Computed values

LAK on r²SCAN geometries predicts that an In atom (bonded to 5 O and 1 H; to 5 O without the defect; 2.20 Å from the defect) at interstitial H (charge -1; as H on metal; nearest metals In at 1.8 Å, In at 2.2 Å, In at 2.5 Å, In at 3.0 Å and In at 3.2 Å) in a-InGaO (In:Ga = 2:1) (remark: such values missed their lab check, which had only other elements; a learned potential made the glass; usually not the lowest form at this charge; includes a lasting rearrangement of the glass) has a quadrupole coupling constant C_Q of ¹¹⁵In of 138 MHz.
r²SCAN gives an In atom (neighbours O at 2.16, 2.17, 2.23, 2.25 and 2.34 Å; H at 1.84 Å; nearest metal Ga at 3.19 Å; 1.84 Å from the defect) at interstitial H (charge -1; as H on metal; nearest metals In at 1.8 Å, In at 1.9 Å, Ga at 2.7 Å, Ga at 3.2 Å and In at 3.4 Å) in a-InGaZnO (In:Ga:Zn = 2:2:1) (remark: such values missed their lab check, which had only other elements; a learned potential made the glass; usually not the lowest form at this charge; the sign means little, as η is near 1) a quadrupole coupling constant C_Q of ¹¹⁵In of -180 MHz and an asymmetry parameter of the nuclear quadrupole interaction of 0.93.
r²SCAN gives an In atom (bonded to 4 O; 3.37 Å from the defect) at interstitial H (charge -1; as H on metal; nearest metals Zn at 1.7 Å, Zn at 1.8 Å, In at 3.1 Å, In at 3.4 Å and Zn at 3.7 Å) in low-density amorphous structure of InGaZnO4 at 5.24 grams per cubic centimetre (remark: such values missed their lab check, which had only other elements; a learned potential made the glass; the structure isn't a minimum in HSE06; usually not the lowest form at this charge; includes a lasting rearrangement of the glass) a quadrupole coupling constant C_Q of ¹¹⁵In of -331 MHz and an asymmetry parameter of the nuclear quadrupole interaction of 0.58.
HSE06 on r²SCAN geometries gives an In atom (bonded to 6 O; to 7 O without the defect; 2.60 Å from the defect) at interstitial H (charge +1; as a hydroxyl; nearest metals In at 2.5 Å, In at 2.6 Å, In at 2.7 Å, In at 2.9 Å and In at 3.1 Å) in a-InGaZnO (In:Ga:Zn = 10:1:1) (remark: such values missed their lab check, which had only other elements; a learned potential made the glass; includes a lasting rearrangement of the glass) a quadrupole coupling constant C_Q of ¹¹⁵In of 143 MHz.
r²SCAN gives an In atom (bonded to 6 O; 3.03 Å from the defect) at interstitial H (charge -1; as H on metal; nearest metals Zn at 1.6 Å, Ga at 1.8 Å, In at 3.0 Å, Zn at 3.5 Å and In at 3.5 Å) in a-InGaZnO (In:Ga:Zn = 2:1:2) (remark: such values missed their lab check, which had only other elements; a learned potential made the glass; usually not the lowest form at this charge; includes a lasting rearrangement of the glass) a quadrupole coupling constant C_Q of ¹¹⁵In of -164 MHz and an asymmetry parameter of the nuclear quadrupole interaction of 0.88.
LAK on r²SCAN geometries predicts that an In atom (bonded to 4 O; to 6 O without the defect; 2.55 Å from the defect) at an O vacancy holding one H (charge -1; as H on metal; the missing O was bonded to 3 In and 1 Ga; nearest metals In at 1.6 Å, In at 1.7 Å, In at 2.5 Å, In at 3.3 Å and In at 3.4 Å) in a-InGaZnO (In:Ga:Zn = 4:1:1) (remark: such values missed their lab check, which had only other elements; a learned potential made the glass; it may ionize in a larger cell; metals trap two of the electrons, and in HSE06 such forms are almost never as stable as charge +1) has a quadrupole coupling constant C_Q of ¹¹⁵In of 221 MHz.
HSE06 on r²SCAN geometries predicts that an In atom (bonded to 6 O; 3.04 Å from the defect) at an O vacancy holding two H (charge +2; as one H on metal and a hydroxyl; the missing O was bonded to 3 In and 1 Zn; nearest metals In at 2.1 Å, In at 2.1 Å, In at 2.6 Å, Zn at 2.7 Å and In at 3.6 Å) in a-InGaZnO (In:Ga:Zn = 5:1:3) (remark: such values missed their lab check, which had only other elements; a learned potential made the glass; includes a lasting rearrangement of the glass) has a quadrupole coupling constant C_Q of ¹¹⁵In of -245 MHz.
LAK on r²SCAN geometries predicts that an In atom (bonded to 6 O; 3.80 Å from the defect) at an O vacancy holding one H (charge +1; as H on metal; the missing O was bonded to 3 In; nearest metals In at 2.0 Å, In at 2.1 Å, In at 2.8 Å, In at 3.3 Å and In at 3.7 Å) in a-InZnO (In:Zn = 2:1) (remark: such values missed their lab check, which had only other elements; a learned potential made the glass) has a quadrupole coupling constant C_Q of ¹¹⁵In of -290 MHz.
HSE06 on r²SCAN geometries gives an In atom (bonded to 5 O; to 6 O without the defect; 2.19 Å from the defect) at an O vacancy (charge +2; the missing O was bonded to 3 In; nearest metals In at 2.1 Å, In at 2.2 Å, In at 2.3 Å, In at 3.2 Å and In at 3.3 Å) in amorphous In-Ga-Zn oxide (In:Ga:Zn = 3:1:1) (remark: such values missed their lab check, which had only other elements; a learned potential made the glass) a quadrupole coupling constant C_Q of ¹¹⁵In of -268 MHz.
r²SCAN predicts that an In atom (bonded to 6 O; 3.67 Å from the defect) at an O vacancy holding one H (charge +1; as H on metal; the missing O was bonded to 2 In, 1 Ga and 1 Zn; nearest metals Ga at 1.9 Å, Zn at 2.5 Å, In at 2.7 Å, In at 3.1 Å and In at 3.6 Å) in amorphous In-Ga-Zn oxide (In:Ga:Zn = 3:2:1) (remark: such values missed their lab check, which had only other elements; a learned potential made the glass) has a quadrupole coupling constant C_Q of ¹¹⁵In of 199 MHz and an asymmetry parameter of the nuclear quadrupole interaction of 0.52.
LAK on r²SCAN geometries gives an In atom (bonded to 6 O; 3.70 Å from the defect) at interstitial H (charge -1; as H on metal; nearest metals Zn at 1.7 Å, Zn at 1.8 Å, Ga at 2.2 Å, Zn at 2.9 Å and Zn at 3.1 Å) in amorphous In-Ga-Zn oxide (In:Ga:Zn = 1:1:2) (remark: such values missed their lab check, which had only other elements; a learned potential made the glass; usually not the lowest form at this charge; includes a lasting rearrangement of the glass) a quadrupole coupling constant C_Q of ¹¹⁵In of 351 MHz.
r²SCAN gives an In atom (bonded to 5 O; to 6 O without the defect; 2.56 Å from the defect) at an O vacancy holding two H (charge +2; as one H on metal and a hydroxyl; the missing O was bonded to 4 In; nearest metals In at 2.1 Å, In at 2.3 Å, In at 2.6 Å, In at 2.6 Å and In at 3.3 Å) in a-InGaZnO (In:Ga:Zn = 4:2:3) (remark: such values missed their lab check, which had only other elements; a learned potential made the glass) a quadrupole coupling constant C_Q of ¹¹⁵In of 227 MHz and an asymmetry parameter of the nuclear quadrupole interaction of 0.37.
HSE06 on r²SCAN geometries gives an In atom (bonded to 5 O; 3.53 Å from the defect) at interstitial H (charge +1; as a hydroxyl; nearest metals In at 2.8 Å, Ga at 2.9 Å, In at 2.9 Å, In at 3.1 Å and In at 3.1 Å) in a-InGaO (In:Ga = 3:1) (remark: such values missed their lab check, which had only other elements; a learned potential made the glass; includes a lasting rearrangement of the glass) a quadrupole coupling constant C_Q of ¹¹⁵In of 104 MHz.
LAK on r²SCAN geometries predicts that an In atom (bonded to 5 O; 3.98 Å from the defect) at interstitial H (charge +1; as a hydroxyl; nearest metals Ga at 2.7 Å, In at 2.8 Å, In at 2.8 Å, In at 2.8 Å and Zn at 2.9 Å) in a-InGaZnO (In:Ga:Zn = 3:1:2) (remark: such values missed their lab check, which had only other elements; a learned potential made the glass; includes a lasting rearrangement of the glass) has a quadrupole coupling constant C_Q of ¹¹⁵In of -179 MHz.
LAK on r²SCAN geometries gives an In atom (bonded to 6 O; to 5 O without the defect; 3.14 Å from the defect) at an O vacancy (charge +2; the missing O was bonded to 2 Ga and 1 Zn; nearest metals Zn at 2.6 Å, Ga at 3.0 Å, Zn at 3.1 Å, Ga at 3.1 Å and In at 3.1 Å) in a-InGaZnO (In:Ga:Zn = 1:1:4) (remark: such values missed their lab check, which had only other elements; a learned potential made the glass; includes a lasting rearrangement of the glass) a quadrupole coupling constant C_Q of ¹¹⁵In of 258 MHz.
HSE06 on r²SCAN geometries predicts that an In atom (bonded to 6 O; to 7 O without the defect; 3.61 Å from the defect) at an O vacancy (charge 0; the missing O was bonded to 3 In and 1 Zn; nearest metals Zn at 1.8 Å, In at 1.9 Å, In at 2.1 Å, In at 2.2 Å and In at 3.6 Å) in a-InGaZnO (In:Ga:Zn = 2:1:1) (remark: such values missed their lab check, which had only other elements; a learned potential made the glass; includes a lasting rearrangement of the glass) has a quadrupole coupling constant C_Q of ¹¹⁵In of -170 MHz.